Computed values

crystal & space group & functional & undoped Seebeck coefficient with scattering by density of states (300 K) [μV/K] & undoped Seebeck coefficient with scattering by density of states (600 K) [μV/K] & undoped Seebeck coefficient with scattering by density of states (900 K) [μV/K] \\
\hline
orthorhombic Ca$_{3}$Ga$_{5}$ & Cmcm, no. 63 & HSE06+SOC & 3 & 6 & 10 \\